DFT results

With SCAN+rVV10, we obtain for a neutral Ta-site vacancy in orthorhombic Ta2O5 [Cmcm] (42-atom host supercell) a net spin moment of the cell of 3 μB and a largest spin moment on one atom of 0.492 μB.

With DFT (r2SCAN), we obtain for Ni replacing Li (next to 3 Bi) in hexagonal Li2Ba2SbBi [P-6m2] (on 1 of 8 sublattice sites) (remark: doubtful: the moment doesn't fit the electron count, so bands are partly filled on this k-mesh) a net spin moment of the cell of 0.900 μB and a largest spin moment on one atom of 0.657 μB.

With DD-RSH-CAM, we obtain for a neutral As-site vacancy (site 7 of 7) in monoclinic Al5Ga3PAs7 [Pm] (32-atom host supercell) (remark: doubtful) a net spin moment of the cell of 0.500 μB and a largest spin moment on one atom of 0.074 μB.

With vdW-DF-cx, we obtain for Ag substituting for Si in SiN2 [Pa-3] (1 in 16) a net spin moment of the cell of 0.999 μB and a largest spin moment on one atom of 0.289 μB.

Calculations on a neutral Ag vacancy in K2NaAg3C6N6 [P-31m] (36-atom cell) with r²SCAN+rVV10 yield a net spin moment of the cell of 1 μB and a largest spin moment on one atom of 0.192 μB.

With TASK, we obtain for Cu replacing Si in monoclinic Lu2SiO5 [P2_1/c] (on 1 of 4 sublattice sites) a net spin moment of the cell of 2.987 μB and a largest spin moment on one atom of 1.036 μB.

With DFT-PBEsol, we obtain for a neutral Na-site vacancy in rhombohedral ordered Cs1.5Na1.5As [R-3m] (32-atom host supercell) a net spin moment of the cell of 1 μB and a largest spin moment on one atom of 0.234 μB.

With SCAN+rVV10, we obtain for Ti replacing Ga (site 3 of 6) in monoclinic AlGa6P3As4 [Cm] (on 1 of 18 sublattice sites) a net spin moment of the cell of 1 μB and a largest spin moment on one atom of 0.802 μB.

With DFT-PBEsol, we obtain for Ag replacing Mg in wurtzite-derived MgGeN2 (on 1 of 8 sublattice sites) a net spin moment of the cell of 0.982 μB and a largest spin moment on one atom of 0.240 μB.

Calculations on the neutral Cu interstitial in trigonal HgBr2 [P-3m1] (27-atom host supercell) with rev-vdW-DF2 (remark: doubtful: the moment doesn't fit the electron count, so bands are partly filled on this k-mesh) yield a net spin moment of the cell of 0.749 μB and a largest spin moment on one atom of 0.194 μB.

Calculations on a neutral Al vacancy in In2AlN3 [P63mc] (48-atom cell) with SCAN+rVV10 yield a net spin moment of the cell of 3 μB and a largest spin moment on one atom of 0.577 μB.

Calculations on Mn replacing Sb (5-fold site) in stibnite Sb2S3 (on 1 of 16 sublattice sites) with r²SCAN+D3(BJ) yield a net spin moment of the cell of 4 μB and a largest spin moment on one atom of 3.732 μB.